Computed values

Q: What does HSE06 give for MnCr3Se8 [R-3m] (-3% equibiaxial strain in (0001))?
A: The net magnetic moment μ is 0.85 Bohr magnetons per atom.

Task: estimate the vdW-DF-cx result for AuNi2Fe [R-3m].
Answer: net magnetic moment μ 1.00 Bohr magnetons per atom

Task: estimate the v2-sregTM result for Al4Ir3Co2 [Pmmm] (parallel spin configuration).
Answer: net magnetic moment μ 0.47 Bohr magnetons per atom

Q: What does mBEEF give for Pt3Ni3Mg2 [Pmmm] (on the lattice of Pt3Ni3Zn2)?
A: The net magnetic moment μ is 0.32 Bohr magnetons per atom.

Task: estimate the PBEsol result for Sc2MnCuSi4 [Amm2] (on the lattice of Sc2MnCuGa4).
Answer: net magnetic moment μ 0.08 Bohr magnetons per atom

Q: What does HSE12s give for Cu2Ni4Co [C2/m]?
A: The net magnetic moment μ is 0.83 Bohr magnetons per atom.

Q: What does optB86b-vdW give for Ni5Fe2Cr [I4/mmm] (-2% equibiaxial strain in (001)) (remark: doubtful)?
A: The net magnetic moment μ is 0.63 Bohr magnetons per atom.

Task: estimate the BEEF-vdW result for MnN [I4/mmm].
Answer: net magnetic moment μ 0.00 Bohr magnetons per atom

Q: What does HISS give for CoCdC4N4Se4 [I-4]?
A: The net magnetic moment μ is 0.21 Bohr magnetons per atom.

Q: What does LDA give for Mn6Te5S [R3] (uniaxial [11-20] strain of -0.8%)?
A: The net magnetic moment μ is 0.00 Bohr magnetons per atom.

Task: estimate the PBEsol result for Cs2NiRhS4 [P2/c].
Answer: net magnetic moment μ 0.12 Bohr magnetons per atom

Q: What does r2SCAN give for B2 FeRh [Pm-3m]?
A: The net magnetic moment μ is 2.20 Bohr magnetons per atom.
In the lab, it shows a saturation moment per atom of 1.85 μB (CsCl-type, polycrystal, 52.0 at.% Rh; high-temperature ferromagnetic phase, extrapolated to 0 K, magnetization).